r²SCAN run on MoFe2B4 (Immm), (011) surface, ending in half a plane of Mo over Fe finished: isotropic part of the surface stress tensor (positive for tension) = -0.7 N/m
r²SCAN run on NbCoIrZn(110) surface (F-43m), NbCoIrZn-terminated, with NbCoIrZn beneath finished: isotropic part of the surface stress tensor (positive for tension) = 3.5 N/m